Within DFT-HSE06, an Y atom occupying an Al lattice site (Y_Al) in luzonite Ga0.75Al0.25As (P-43m) (ordered alloy, elemental reference states for all atomic chemical potentials) (remark: a hybrid suits this metal reservoir poorly; not checked against measurements) is found to have a formation energy with Fermi level in mid gap of 0.04 eV, a most stable charge with Fermi level in mid gap of 0.00 e and a formation energy with Fermi level at valence band top (charge 0) of 0.04 eV.

Within CCSD(T)//ωB97X-D3(BJ), the gas-phase ion-pair formation e⁻ + SH(NMe2) → SH⁻ + NMe2⁺ (rearranged) + e⁻ (remark: not checked against measurements) is found to have a thermochemical threshold energy at 0 K of 6.01 eV.